DFT results

initially bare GaAs(110), after adsorbing 2.2 HCl per nm², 1.35 nm² cell
functional: r2SCAN+rVV10
mean QTAIM (Bader) atomic charge of added H bonded to 1 As: -0.16 e
average H-As distance for added H with 1 bonded As neighbors: 1.505 Å

I-covered Si(100) at 13.5 I atoms/nm², starting from the clean p(2×2) buckled-dimer surface, lateral cell area of 1.18 nm²
functional: r2SCAN+rVV10
remark: a rebuilt layer, which a real surface needn't reach
mean QTAIM (Bader) atomic charge of added I bonded to 1 Si: -0.49 e
average I-Si distance for added I with 1 bonded Si neighbors: 2.476 Å

initially clean (010) facet of α-phase MoO3 with HCl adsorbed to a surface density of 7.0 × 10¹⁴ molecules/cm², lateral cell area of 1.29 nm²
functional: r2SCAN+rVV10
remark: a rebuilt layer, which a real surface needn't reach; the slab may be too thin
mean QTAIM (Bader) atomic charge of added Cl bonded to 1 Mo: -0.44 e
average Cl-Mo distance for added Cl with 1 bonded Mo neighbors: 2.269 Å

initially bare ZrN(100) with 7.2 N per 100 Å² replaced by O, lateral cell area of 0.84 nm²
functional: r2SCAN+rVV10
mean QTAIM (Bader) atomic charge of added O bonded to 5 Zr: -1.47 e
average O-Zr distance for added O with 5 bonded Zr neighbors: 2.333 Å